DFT results

## SrPtAl2Si (I4mm)
DFT (PBEsol) results
remark: without LO-TO splitting
maximum zone-center phonon frequency (no LO-TO splitting): 346 cm^-1